GeSeCl$_{2}$ (Pnna) by r²SCAN+rVV10 shifted to the HSE06 gap → long-wavelength limit of the optical refractive index n$_{∞}$ 1.99, high-frequency dielectric constant 3.96, real refractive index (589 nm) 2.06, Δn(λ → ∞) 0.109, Δn at 589 nm 0.134, Abbe coefficient 18
LiBaCl3 (Pm-3m) by r²SCAN shifted to the HSE06 gap → long-wavelength limit of the optical refractive index n$_{∞}$ 1.79, high-frequency dielectric constant 3.22, real refractive index (589 nm) 1.82, Abbe coefficient 44, absorption threshold for vertical transitions at α = 1 μm⁻¹ 6.48 eV, computed E$_{onset}$ − E$_{g}$ 0.92 eV
C2H5ClN4 (P21/c) by r²SCAN+rVV10 shifted to the HSE06 gap → long-wavelength limit of the optical refractive index n$_{∞}$ 1.66, high-frequency dielectric constant 2.76, real refractive index (589 nm) 1.68, Δn(λ → ∞) 0.165, Δn at 589 nm 0.174, Abbe coefficient 44
Fr2ThO3 (C2/m) by r²SCAN shifted to the HSE06 gap → long-wavelength limit of the optical refractive index n$_{∞}$ 1.95, high-frequency dielectric constant 3.79, real refractive index (589 nm) 1.99, Δn(λ → ∞) 0.038, Δn at 589 nm 0.037, Abbe coefficient 34
Na$_{8}$Sb$_{2}$Po (Immm) by r²SCAN+rVV10 shifted to the HSE06 gap → long-wavelength limit of the optical refractive index n$_{∞}$ 2.73, high-frequency dielectric constant 7.46, real refractive index (589 nm) 3.21, Δn(λ → ∞) 0.108, Δn at 589 nm 0.077, absorption threshold for vertical transitions at α = 1 μm⁻¹ 1.05 eV
La$_{3}$Cd$_{2}$Sb$_{3}$O$_{14}$ (R$\bar{3}$m) by r²SCAN shifted to the HSE06 gap → long-wavelength limit of the optical refractive index n$_{∞}$ 1.97, high-frequency dielectric constant 3.88, real refractive index (589 nm) 2.01, Δn(λ → ∞) 0.003, Δn at 589 nm 0.003, Abbe coefficient 37
Tl2Cd2TeO6 (C2/m) by r²SCAN shifted to the HSE06 gap → long-wavelength limit of the optical refractive index n$_{∞}$ 2.20, high-frequency dielectric constant 4.82, real refractive index (589 nm) 2.32, Δn(λ → ∞) 0.079, Δn at 589 nm 0.117, absorption threshold for vertical transitions at α = 1 μm⁻¹ 2.84 eV
C$_{14}$H$_{15}$N$_{5}$O (P$\bar{1}$) by r²SCAN+rVV10 shifted to the HSE06 gap → long-wavelength limit of the optical refractive index n$_{∞}$ 1.99, high-frequency dielectric constant 3.96, real refractive index (589 nm) 2.41, Δn(λ → ∞) 0.872, Δn at 589 nm 1.689, absorption threshold for vertical transitions at α = 1 μm⁻¹ 2.20 eV
RbTl$_{2}$VBr$_{6}$ (R$\bar{3}$) by r²SCAN+U+rVV10 shifted to the HSE06 gap → long-wavelength limit of the optical refractive index n$_{∞}$ 1.95, high-frequency dielectric constant 3.79, real refractive index (589 nm) 2.03, Δn(λ → ∞) 0.012, Δn at 589 nm 0.031, absorption threshold for vertical transitions at α = 1 μm⁻¹ 2.65 eV
Na$_{2}$V(CO$_{3}$)(PO$_{4}$) (P2$_{1}$) by r²SCAN+U shifted to the HSE06 gap → long-wavelength limit of the optical refractive index n$_{∞}$ 1.61, high-frequency dielectric constant 2.61, real refractive index (589 nm) 1.64, Δn(λ → ∞) 0.080, Δn at 589 nm 0.081, Abbe coefficient 39
USeCl (P-1) by r²SCAN+rVV10 shifted to the HSE06 gap → long-wavelength limit of the optical refractive index n$_{∞}$ 2.50, high-frequency dielectric constant 6.24, real refractive index (589 nm) 2.88, Δn(λ → ∞) 0.301, Δn at 589 nm 0.445, absorption threshold for vertical transitions at α = 1 μm⁻¹ 1.73 eV
Lu3Ni5O12 (Ia-3d) by r²SCAN+U shifted to the HSE06 gap → long-wavelength limit of the optical refractive index n$_{∞}$ 2.52, high-frequency dielectric constant 6.34, real refractive index (589 nm) 3.12, absorption threshold for vertical transitions at α = 1 μm⁻¹ 1.86 eV, computed E$_{onset}$ − E$_{g}$ 0.07 eV, absorption threshold for vertical transitions at α = 10 μm⁻¹ 2.09 eV
MoP$_{2}$O$_{7}$ (C2) by r²SCAN+U shifted to the HSE06 gap → long-wavelength limit of the optical refractive index n$_{∞}$ 1.86, high-frequency dielectric constant 3.47, real refractive index (589 nm) 2.04, Δn(λ → ∞) 0.056, Δn at 589 nm 0.169, absorption threshold for vertical transitions at α = 1 μm⁻¹ 2.07 eV
CsIn$_{7}$S$_{9}$ (Pmmn) by r²SCAN+rVV10 shifted to the HSE06 gap → long-wavelength limit of the optical refractive index n$_{∞}$ 2.48, high-frequency dielectric constant 6.17, real refractive index (589 nm) 2.67, Δn(λ → ∞) 0.163, Δn at 589 nm 0.262, absorption threshold for vertical transitions at α = 1 μm⁻¹ 2.67 eV
Ba$_{2}$Pa(SH)S$_{4}$ (Cmc2$_{1}$) by r²SCAN+rVV10 shifted to the HSE06 gap → long-wavelength limit of the optical refractive index n$_{∞}$ 2.35, high-frequency dielectric constant 5.53, real refractive index (589 nm) 2.53, Δn(λ → ∞) 0.200, Δn at 589 nm 0.259, absorption threshold for vertical transitions at α = 1 μm⁻¹ 2.63 eV
LaTcO$_{4}$Br (C2/m) by r²SCAN shifted to the HSE06 gap → long-wavelength limit of the optical refractive index n$_{∞}$ 2.02, high-frequency dielectric constant 4.07, real refractive index (589 nm) 2.05, Δn(λ → ∞) 0.179, Δn at 589 nm 0.231, absorption threshold for vertical transitions at α = 1 μm⁻¹ 1.86 eV
BiAlO$_{3}$ (P4mm) by r²SCAN shifted to the HSE06 gap → long-wavelength limit of the optical refractive index n$_{∞}$ 2.25, high-frequency dielectric constant 5.08, real refractive index (589 nm) 2.33, Δn(λ → ∞) 0.168, Δn at 589 nm 0.202, Abbe coefficient 21
Pb$_{2}$CdO$_{2}$BrCl (Cm) by r²SCAN+rVV10 shifted to the HSE06 gap → long-wavelength limit of the optical refractive index n$_{∞}$ 2.18, high-frequency dielectric constant 4.75, real refractive index (589 nm) 2.27, Δn(λ → ∞) 0.060, Δn at 589 nm 0.062, Abbe coefficient 18
Ba$_{3}$Y$_{2}$O$_{5}$Br$_{2}$ (I4/mmm) by r²SCAN shifted to the HSE06 gap → long-wavelength limit of the optical refractive index n$_{∞}$ 1.90, high-frequency dielectric constant 3.61, real refractive index (589 nm) 1.93, Δn(λ → ∞) 0.010, Δn at 589 nm 0.011, Abbe coefficient 39
Cs$_{2}$S$_{2}$O$_{3}$·H$_{2}$O (C2/m) by r²SCAN shifted to the HSE06 gap → long-wavelength limit of the optical refractive index n$_{∞}$ 1.69, high-frequency dielectric constant 2.87, real refractive index (589 nm) 1.72, Δn(λ → ∞) 0.081, Δn at 589 nm 0.093, Abbe coefficient 43
Tl$_{2}$BaP$_{4}$O$_{12}$ (I$\bar{4}$) by r²SCAN shifted to the HSE06 gap + spin-orbit coupling → long-wavelength limit of the optical refractive index n$_{∞}$ 1.70, high-frequency dielectric constant 2.90, real refractive index (589 nm) 1.73, Δn(λ → ∞) 0.031, Δn at 589 nm 0.036, Abbe coefficient 40
CsMnScS$_{3}$ (Cmcm) by r²SCAN+rVV10 shifted to the HSE06 gap → long-wavelength limit of the optical refractive index n$_{∞}$ 2.28, high-frequency dielectric constant 5.22, real refractive index (589 nm) 2.44, Δn(λ → ∞) 0.225, Δn at 589 nm 0.335, Abbe coefficient 9.0
K$_{2}$Li$_{2}$TiSe$_{4}$ (I$\bar{4}$2m) by r²SCAN+rVV10 shifted to the HSE06 gap → long-wavelength limit of the optical refractive index n$_{∞}$ 1.96, high-frequency dielectric constant 3.82, real refractive index (589 nm) 2.07, Δn(λ → ∞) 0.036, Δn at 589 nm 0.051, Abbe coefficient 10
Nd$_{3}$FeGaSe$_{7}$ (P6$_{3}$) by r²SCAN shifted to the HSE06 gap → long-wavelength limit of the optical refractive index n$_{∞}$ 2.59, high-frequency dielectric constant 6.72, real refractive index (589 nm) 2.75, Δn(λ → ∞) 0.035, Δn at 589 nm 0.059, absorption threshold for vertical transitions at α = 1 μm⁻¹ 2.60 eV